Calculated properties

amorphous In-Ga-Zn oxide (In:Ga:Zn = 1:2:1), H atom (of a hydroxyl; nearest O at 0.969 and 1.94 Å; its O has Ga at 1.88 Å (which has 5 O), Ga at 1.98 Å (5 O)) at interstitial H (charge -1; as a hydroxyl; nearest metals Ga at 2.3 Å, Ga at 2.3 Å, Zn at 2.8 Å, Zn at 3.0 Å and In at 3.0 Å) by DFT-r2SCAN (remark: such values missed their lab check, which had only other elements; a learned potential made the glass; metals trap two of the electrons, and in HSE06 such forms are almost never as stable as charge +1; includes a lasting rearrangement of the glass) => NQCC C_Q for ²H 0.281 MHz, electric field gradient asymmetry parameter 0.08
Ga₂O₃ in the amorphous phase, H atom (neighbours Ga at 1.54 Å (which has 3 O); nearest O at 2.34 and 2.72 Å) at an O vacancy with one H 3.0 Å away (charge -1; as H on metal; the missing O was bonded to 3 Ga; the metals nearest to the vacant site are Ga at 1.5 Å, Ga at 1.8 Å, Ga at 2.3 Å, Ga at 3.2 Å and Ga at 3.5 Å) by HSE06 on r2SCAN geometries (remark: such values missed their lab check, which had only other elements; a learned potential made the glass; metals trap two of the electrons) => NQCC C_Q for ²H 0.078 MHz, electric field gradient asymmetry parameter 0.05